- beta-trisilicon tetranitride, phosphorus-for-nitrogen substitution (P_N), charge -1, spin 1/2, on the N site with 3 Si at a mean 1.74 Å, about C1 symmetry, nucleus: N with 3 Si at 1.70 to 1.75 Å, 1.75 Å from the atom with the most spin: PBEsol on HSE06 geometries (remark: this charge is never the stable one; the sign means little, as η is near 1) ¹⁴N nuclear quadrupole coupling constant -1.35 MHz